C segregant at the N-terminated Ir(111)/WC-type TaN(0001) coincidence interface, energetically preferred site, 1.02 nm² of interface per solute atom, 16:13 surface cells matched at 13.9°, mismatch strain of 2.7% and 2.7% taken up by TaN by DFT-r2SCAN (remark: an idealized interface, with no sites tried inside the TaN) → minimum C-N distance from the solute 1.26 Å, C solute charge from Bader analysis 0.64 e, Voronoi atomic volume of segregated C 15.5 Å3